Simulation summary

wurtzite ZnO (P63mc), S on O's site next to S on O's site, charge +1, spin 1/2, about Cs symmetry, nucleus: Zn with 3 O at 1.93 to 1.94 Å and 1 S at 2.34 Å, 2.34 Å from the atom with the most spin, mean of 2 alike by hybrid DFT (HSE06) (remark: this charge is never the stable one; the isotropic part lacks core polarization) -> a_iso(⁶⁷Zn) -6.70 MHz, b(⁶⁷Zn) (hyperfine convention A∥ = a + 2b) 4.46 MHz